Simulation summary

crystal; symmetry; theory; calculated band gap [eV]
ScGaTa2O8; P-4m2, No. 115; DFT-HSE06; 4.0
Ta8W3Re5S2; P4mm, No. 99; DFT-r2SCAN; 0.0
Na2PdBr5; C2/c, No. 15; DFT-HSE06; 0.0
PuRu2Si2; I4/mmm, No. 139; DFT-PBE; 0.0
CoO(OH); Pmn2_1, No. 31; DFT-HSE06; 3.3
NaMgVO4; Cmcm; DFT-HSE06; 5.3
AgMnF3; P6_3/mmc, No. 194; r²SCAN+U; 1.5
Na2ReO4Cl; P-4; DFT-HSE06; 4.4
calcite-type AlBO3; -; DD-r²SCANH; 10.2
HBr3; P-1; DFT-HSE06; 2.8
MnMoTeO6; P2_12_12, No. 18; DFT-HSE06; 3.1
NaTlZn2F6; P4/mmm; DFT-HSE06; 5.2